Q: What does HSE06 hybrid DFT give for magnesium tetraphosphide (MgP₄) (No. 14)?
A: The mean separation ⟨d⟩ between phosphorus and its 2 closest neighbors is 2.179 Å.